Calculated properties

Calculations on Ga at infinite dilution in ScGe₃ (Cmcm) with r²SCAN yield an E_sol(Ga) of -0.05 eV, an enthalpy of solution of Ga at saturation of 0.04 eV, a change in crystal volume on incorporating a single gallium impurity of 0.9 Å3 and an enthalpy of solution at saturation relative to that from the pure element of 0.09 eV. With r²SCAN, we obtain for a dilute Ga solute in HfGe (Cmcm) an E_sol(Ga) of -0.30 eV, an enthalpy of solution of Ga at saturation of 0.00 eV, a change in crystal volume on incorporating a single gallium impurity of 0.2 Å3 and an enthalpy of solution at saturation relative to that from the pure element of 0.29 eV. With GGA-PBEsol, we obtain for Ga at infinite dilution in YFe₂Si₃ (P3̄m1) an E_sol(Ga) of -0.14 eV, an enthalpy of solution of Ga at saturation of 0.33 eV, a change in crystal volume on incorporating a single gallium impurity of 3.2 Å3 and an enthalpy of solution at saturation relative to that from the pure element of 0.47 eV.